First-principles data

According to r2SCAN+rVV10, a gain peak (mostly the symmetric C-H stretch of CH3 bonded to N) in the infrared difference spectrum (after less before, reacting groups only, field normal to the surface, 20 cm-1 line width) of the step Si-H* + Hf(NEtMe)4 → Si-NEtMe* + HfH(NEtMe)3 on H-saturated Si(100)-2×1 (two H per dimer, one on each Si) (1.2 nm² supercell) (remark: the product may have lower forms) has a harmonic frequency ω of 2952 cm⁻¹.
According to r2SCAN+rVV10, the band of the bend of CH bonded to two C and Ru (mixed with the C-C stretch of CH bonded to two C and Ru; wag of CH2 bonded to two C; the 2nd highest in wavenumber of 5 such; one mode per cell) at the reacting site after the step O-H* + Ru(EtCp)(dmpd) → O-Ru(EtCp)* + Hdmpd (dmpd = 2,4-dimethylpentadienyl) on α-cristobalite SiO2(101) with 4.9 single silanols per nm² (1.6 nm² cell) (remark: such values missed their lab check in r2SCAN+rVV10; the product may have lower forms) has a harmonic frequency ω of 1329 cm⁻¹.